Computed values

NiCu2Al (P4/mmm)
functional: LAK
electronic DOS in a window of about ±0.2 eV centered on the Fermi energy: 0.446 states/eV per atom
Fermi-surface average of vF: 5.706 10⁵ m/s

orthorhombic La3YBi4 (Cmmm)
functional: r2SCAN+SOC
electronic DOS in a window of about ±0.2 eV centered on the Fermi energy: 0.139 states/eV per atom

trigonal Ga3PSb2 (P3m1)
functional: HSE
electronic DOS in a window of about ±0.2 eV centered on the Fermi energy: 0.019 states/eV per atom

rhombohedral SrAuNiZn (R3m)
functional: BEEF-vdW
electronic DOS in a window of about ±0.2 eV centered on the Fermi energy: 0.560 states/eV per atom
Fermi-surface average of vF: 4.549 10⁵ m/s

Fe3Co4Ge (P4/mmm), at 4 GPa
functional: LDA (VWN)
electronic DOS in a window of about ±0.2 eV centered on the Fermi energy: 0.926 states/eV per atom
spin polarization ratio near the Fermi energy: -58.51 %
maximum local spin moment: 2.745 μB

Mo2Mn3Si (R-3m), on the lattice of Nb2Mn3Si
functional: WC
electronic DOS in a window of about ±0.2 eV centered on the Fermi energy: 0.951 states/eV per atom
spin polarization ratio near the Fermi energy: 45.82 %
maximum local spin moment: 1.613 μB

rhombohedral BaNi2Si (R-3m)
functional: GGA-PBEsol
electronic DOS in a window of about ±0.2 eV centered on the Fermi energy: 0.738 states/eV per atom
Fermi-surface average of vF: 4.071 10⁵ m/s
shear modulus (VRH average): 28.72 GPa
Hill Young's modulus EH: 76.72 GPa
elastic constant C11: 161.7 GPa
elastic constant C12: 61.09 GPa

tetragonal NbNiCu2 (P4mm)
functional: HSE
electronic DOS in a window of about ±0.2 eV centered on the Fermi energy: 0.460 states/eV per atom
Fermi-surface average of vF: 4.714 10⁵ m/s
shear modulus (VRH average): 54.69 GPa
Hill Young's modulus EH: 147.1 GPa
elastic constant C11: 222.5 GPa
elastic constant C12: 122.8 GPa

orthorhombic ordered W0.5Mo0.5 (Cmmm), at the lattice parameters of TaMo
functional: GGA-PBEsol
electronic DOS in a window of about ±0.2 eV centered on the Fermi energy: 0.553 states/eV per atom
Fermi-surface average of vF: 7.350 10⁵ m/s

tetragonal YZrC2 (P4/mmm), at the lattice parameters of YZrN2
functional: r²SCAN
electronic DOS in a window of about ±0.2 eV centered on the Fermi energy: 0.389 states/eV per atom
Fermi-surface average of vF: 6.709 10⁵ m/s
isotropically averaged Drude plasma energy: 6.136 eV
in-plane Drude plasma frequency: 6.177 eV
intraband plasma frequency ωp (E ∥ c): 6.053 eV
direction-averaged ρλ: 9.347 10⁻¹⁶ Ω m²

hexagonal Ni3In (P63/mmc), (11-20) in-plane biaxial strain of +1.5%
functional: WC
electronic DOS in a window of about ±0.2 eV centered on the Fermi energy: 1.165 states/eV per atom
spin polarization ratio near the Fermi energy: -37.91 %
maximum local spin moment: 0.182 μB

tetragonal ZrNb2W3 (P4/mmm)
functional: SCAN+rVV10
electronic DOS in a window of about ±0.2 eV centered on the Fermi energy: 0.949 states/eV per atom